When a surface Zn atom (bonded to 3 O, and to O of the adsorbate; 1.1 Å below the adsorbate-free surface's top heavy atom; one of 2 alike) beside the adsorbed product of the step OH* + AcOH → OAc* + H2O on hydroxylated (0001) surface of wurtzite ZnO with 5.6 bridging OH groups per nm² (areal coverage of 0.92 per square nanometer) is calculated with r²SCAN+rVV10 (remark: the slab has an unscreened polarization field; the product may have lower forms), the shortest bond length Zn-O is 2.00 Å, the longest bond length Zn-O is 2.04 Å and the bond length Zn-O (to the adsorbate) is 2.05 Å.